| formula | symmetry | case | theory | remark | result |
|---|---|---|---|---|---|
| ZrSiO4 | I41/amd | Pd migration by the interstitial mechanism, zircon-type, charge 0 | DFT (r2SCAN) | - | migration barrier along [0 0 1] 0.06 eV; upper bound to the energy barrier for migration in three dimensions 2.34 eV |
| WS2 | P63/mmc | Mo migration by the interstitial mechanism, bulk 2H, charge 0 | DFT (r2SCAN) | r2SCAN's barrier changed by -0.24 eV from the smaller supercell to the larger, so it may not be converged in the cell's size; In r2SCAN, at the lowest form or the saddle, the supercell's whole layers have slid past each other by 0.3 Å, which one atom in a real crystal can't cause, so the real barrier may differ | (0 0 1) in-plane migration barrier 0.51 eV |
| rutile germanium dioxide | - | N$_{i}$ diffusion, singly positive | hybrid DFT (HSE06) | - | E$_m$ (3D) 0.95 eV |
| corundum alumina | - | migration of the Y$_{Al}$–V$_{Al}$ pair, triply negative | RPA+ on HSE06's orbitals | this method missed its lab check | E$_m$ (3D) 2.53 eV |
| β-silicon nitride | - | Al$_{i}$ diffusion, singly positive | DFT (r2SCAN) | this method missed its lab check | migration barrier along [0 0 1] 0.58 eV |
| aluminum nitride | - | migration of the Ge$_{Al}$–V$_{Al}$ pair, doubly negative | hybrid DFT (HSE06) | - | (0 0 1) in-plane migration barrier 2.56 eV; energy at the top of the highest solute-atom jump 2.56 eV |
| monoclinic zirconia | - | migration of the Si$_{Zr}$–V$_{Zr}$ pair, net charge -4 | RPA+ on r2SCAN's orbitals | this method missed its lab check | activation energy for migration in the (0 1 $\bar{1}$) plane 4.57 eV |
| Sc2O3 | Ia-3 | Pt migration by the interstitial mechanism, bixbyite, charge 0 | hybrid DFT (HSE06) | - | E$_m$ (3D) 1.13 eV |
| hexagonal GeSb2Te4 | R-3m | Ge migration by the vacancy mechanism, charge: 2, path: the easiest | HSE06 on a learned potential's paths | - | barrier height for migration 1.29 eV |
| zinc blende ZnS | - | migration of the Al$_{Zn}$–V$_{Zn}$ pair, singly negative | CCSD(T) embedded in RPA+ | this method missed its lab check | E$_m$ (3D) 1.48 eV |
| cadmium telluride | - | F$_{i}$ diffusion, singly negative | DFT (r2SCAN) | - | E$_m$ (3D) 0.98 eV |
| LiTaO3 | - | Cu migration by the interstitial mechanism, rhombohedral, charge +2, unpaired electrons: 1 | RPA+ on r2SCAN's orbitals | this method missed its lab check | activation energy for migration in the (0 0 1) plane 1.23 eV |
| rock salt barium oxide | - | O diffusion via vacancies, doubly positive | DFT (r2SCAN) | not checked against measurements | barrier height for a single migration step of 3.92 Å (shortest jump length) 0.90 eV |
| CaS | - | Ca migration by the vacancy mechanism, rock-salt, charge -2 | hybrid DFT (HSE06) | not checked against measurements | barrier height for a single migration step of 4.03 Å (shortest jump length) 1.84 eV |
| fluorite-type nickel disilicide | - | He$_{i}$ diffusion | DFT (r2SCAN) | - | E$_m$ (3D) 3.61 eV |
| zinc oxide | - | Na$_{i}$ diffusion, singly positive | DFT (r2SCAN) | - | (0 0 1) in-plane migration barrier 0.94 eV; upper bound to the energy barrier for migration in three dimensions 1.05 eV |